| formula | space group | system | method | remark | result |
|---|---|---|---|---|---|
| monoclinic Mo2ZrO8 | C2/m | - | hybrid DFT (HSE06) | - | calculated widest gap near the Fermi level 4.291 eV; calculated gap between filled and empty levels 4.291 eV |
| orthorhombic Ga2CuAuAg | Fmm2 | - | DFT (r2SCAN) | - | density 10.63 g/cm³; mean distance to the nearest neighbour 2.570 Å; mean distance from Ag to its 10 nearest neighbours 2.799 Å; mean distance from Au to its 10 nearest neighbours 2.800 Å |
| trigonal In3Au4Sb3(11-20) | P3m1 | 9.1 Å thick layer | hybrid DFT (HSE06) | - | calculated band gap 0.00 eV |
| tetragonal NiNdSb2 | P4/nmm | - | DFT (r2SCAN) | - | net magnetic moment 0.89 μB per atom |
| monoclinic GaIn5P4Sb2 | Pm | Sn substitutional on In (Sn_In) (site 1 of 5), 1 out of 10 | DFT-LDA | doubtful: it includes the strain energy of another functional's geometry | substitution energy 0.90 eV |
| rhombohedral Hf4O | R-3 | neutral Hf vacancy (V_Hf) (14-fold site), 30-atom cell, O-rich growth conditions | BEEF-vdW | doubtful: it includes the strain energy of another functional's geometry | formation energy 1.37 eV |
| triclinic WK2O3S | P-1 | Sb substitutional on S (Sb_S), 1 out of 4 | rev-vdW-DF2 | - | net spin moment of the cell 1.001 μB; largest spin moment on one atom 0.283 μB |
| cubic BiCu7O12 | Im-3 | neutral H in an interstitial position (H_i), 40-site supercell, all Δμ = 0 relative to the elemental phases | DFT (PBEsol) | - | formation energy -0.98 eV |
| AgF | P63/mmc | (10-10) surface, 5.3 Å film | DFT (r2SCAN) | - | distance between the film's outermost nuclei 3.173 Å; shortest distance between two atoms 2.312 Å |
| Rb2AgBr3Cl | Amm2 | - | BEEF-vdW | - | bulk modulus 10 GPa |
| La4SiAs2Se | P2/m | P substituting for Si, 25% P | DFT (r2SCAN) | doubtful: the average over energy may be far from the value at the Fermi level itself, and can even change the other way | density of states within about 0.4 eV of the Fermi level 0.215 states/eV per atom |
| tetragonal V2S | P4/nmm | neutral S-on-vanadium antisite defect (S_V) (14-fold site), 24-atom cell, V-rich growth conditions | rVV10 | - | formation energy 2.61 eV |
| hexagonal Zn6AgPd2(10-10) | P-62m | 12.8 Å thick layer | vdW-DF-C09 | - | density of states within about 0.2 eV of the Fermi level 0.319 states/eV per atom |
| YSi2 | - | slab cut parallel to the (10-11) plane, roughly 8 Å in thickness, outermost Si sites occupied by Sn | rev-vdW-DF2 | - | density of states within about 0.2 eV of the Fermi level 0.467 states/eV per atom |
| L12 Ni3Sn | Pm-3m | Re substituting for Sn, 1 in 8 | r2SCAN+SOC | - | substitution energy 0.82 eV |
| trigonal Hf3Cd2MgN6 | P31m | - | DFT (PBEsol) | - | formation energy -1.05 eV per atom |
| rhombohedral Sn4Ni2Pt | R-3m | - | hybrid DFT (HSE06) | - | density of states within about 0.4 eV of the Fermi level 0.278 states/eV per atom |
| orthorhombic WBa2O5 | Pnma | Rb substitutional on Ba (Rb_Ba) (site 1 of 2), 1 out of 8 | DFT (r2SCAN) | - | lattice constant a 7.393 Å; lattice constant b 5.764 Å; lattice constant c 11.63 Å; mean distance from the doped site to its 10 nearest neighbours 2.920 Å; change in volume per atom 0.978 % |
| ScZrRh2 | P4/mmm | Hf substituting for Sc, 1 in 8 | hybrid DFT (HSE06) | - | substitution energy 0.50 eV |
| tetragonal Ag2Nb3(110) | I4/mmm | 4.7 Å thick layer | WC | - | work function 4.26 eV |
| TlHfS2F | P21/m | - | DFT (PBEsol) | - | formation energy -1.77 eV per atom |
| monoclinic Al6CuRu | P2/m | - | N12 | - | density of states within about 0.4 eV of the Fermi level 0.416 states/eV per atom |
| orthorhombic NiRu4(001) | Immm | 19.6 Å thick layer | DFT (r2SCAN) | - | mean distance to the nearest neighbour 2.536 Å; distance between the film's outermost nuclei 18.04 Å; shortest distance between two atoms 2.461 Å |
| CuAuO2 | P63/mmc | (10-10) surface, 5.2 Å film | hybrid DFT (HSE06) | doubtful: it includes the strain energy of another functional's geometry | surface energy 0.27 J/m² |
| SnMgP | - | slab cut parallel to the (10-11) plane, approximately 8 Å thick, indexed in the ordered unit cell, with Pb on the outermost Sn sites | DFT (PBEsol) | - | density of states within about 0.2 eV of the Fermi level 0.503 states/eV per atom |
| HfNiGe2 | P4/nmm | (100) surface, 7.6 Å film | DFT (PBEsol) | - | surface energy 1.79 J/m² |
| trigonal Pt2HfS3Se3 | P3m1 | Sb substitutional on Se (Sb_Se) (site 2 of 3), 1 out of 12 | r2SCAN+D3(BJ) | - | substitution energy 2.59 eV |
| tetragonal CaCs2Cl2I2(100) | I4/mmm | 13.5 Å thick layer | r2SCAN+D4 | - | calculated smallest direct gap 4.506 eV |
| monoclinic Ni8PtFe3 | P2/m | - | DFT (r2SCAN) | - | density of states within about 0.4 eV of the Fermi level 0.630 states/eV per atom; spin polarisation near the Fermi level -56.78 %; largest spin moment on one atom 3.192 μB |
| monoclinic Fe2VTiTa2 | C2/m | - | AM05 | doubtful: it includes the strain energy of another functional's geometry | energy of mixing from TaVFe and TaTiFe in the Imma structure -0.268 meV/atom |
| TiCr2 | Fd-3m | Ag substituting for Ti, 12.5% Ag | DFT-LDA | - | density of states within about 0.4 eV of the Fermi level 0.912 states/eV per atom |
| orthorhombic BaSiO3 | P2_12_12_1 | - | SCAN+rVV10 | - | calculated widest gap near the Fermi level 5.156 eV; calculated gap between filled and empty levels 5.156 eV |